formula & space group & theory & remark & computed smallest direct gap [eV] \\
\hline
C₂H₂N₆O₄ & P2₁/c, no. 14 & rVV10 & - & 2.876 \\
In₃BP₄ & Amm2, no. 38 & LDA & doubtful: the gap is so narrow that the bands may be crossed or inverted & 0.068 \\